First-principles data

cobalt tribromide (CoBr3) (C2/m)
functional: r²SCAN+U+rVV10
⟨V_Bader⟩(Co): 10.6 Å3
⟨V_Bader⟩(Br): 30.5 Å3

SnPd3Ca3 (Cmcm)
functional: DFT (r2SCAN)
volume-normalised absorption cross-section of a small spherical particle in water over 400–700 nm: 31 μm²/μm³
volume-normalised absorption cross-section of a small spherical particle in water over 700–1350 nm: 6.0 μm²/μm³

thallium tetrafluoroaluminate (TlAlF4) (C2/c)
functional: DFT (r2SCAN)
hole mass parallel to the c-axis: 1.9 m0
effective mass of holes in the b direction: 2.8 m0
hole effective mass along a*: 46 m0

Pd4Hf3As4 (Pm)
functional: DFT (r2SCAN)
V/N: 18 Å^3/atom

Y2Rh4IrB4 (Fmmm)
functional: DFT (r2SCAN)
G-modulus: 101 GPa
modulus of elasticity: 261 GPa
Poisson's ratio ν: 0.29
crystallographic density Dx: 9.20 g cm⁻³
K: 209 GPa
universal anisotropy index A^U: 0.23

Pu3UY2N6 (C2/m)
functional: DFT (r2SCAN)
V/N: 15 Å^3/atom

FeMnSrAs2 (I-4m2)
functional: DFT (r2SCAN)
⟨q_Bader⟩(Sr): 1.47 e
⟨q_Bader⟩(Mn): 0.72 e
⟨q_Bader⟩(Fe): 0.49 e
⟨q_Bader⟩(As): -1.34 e

Zn2Ir2RhMgY3 (Amm2)
functional: DFT (r2SCAN)
zinc electric field gradient (Vzz): -2.08 ×10²¹ V/m²
Zn quadrupolar asymmetry parameter ηQ: 0.62
size of the Zn NMR quadrupolar coupling CQ: 6.13 MHz
highest NQR transition frequency for Zn: 1.73 MHz